Simulation summary

With PET-OMat-S (machine-learned potential), we obtain for tetragonal WRu3Al2 [P4/mmm, No. 123] (ε_biax = -2% in the (100) plane) a lowest optical phonon at the zone centre (negative if imaginary) of 104.5 cm⁻¹.
With r2SCAN+rVV10, we obtain for ZrTaC2 [P-3m1] a density of states within about 0.4 eV of the Fermi level of 0.237 states/eV per atom.
Calculations on hexagonal FrYO2 [P63/mmc, No. 194] with r2SCAN+D3(BJ)-ATM yield a hole mass (harmonic mean over directions) of 0.911 m_e.
With OFR2, we obtain for hexagonal LiBa2AgP2 [P-6m2, No. 187] a calculated band gap of 0.66 eV.
Calculations on rhombohedral BaSrLaRuO6 [R3, No. 146] (-1.5% uniaxial deformation along [11-20]) with rev-vdW-DF2 (remark: not the ground state) yield a magnetic moment of 0.30 μB/atom.
With r2SCAN+D3(BJ), we obtain for trigonal AlPSiSe [P3m1, No. 156] an electron effective mass of 0.48 m_e.
Calculations on tetragonal SrCu2In2 [I4/mmm, No. 139] with r2SCAN+rVV10 yield a density of states within about 0.2 eV of the Fermi level of 0.465 states/eV per atom.
With HSE06 hybrid DFT, we obtain for PdNiSn4 [P4/mmm] a formation energy of -0.31 eV/atom.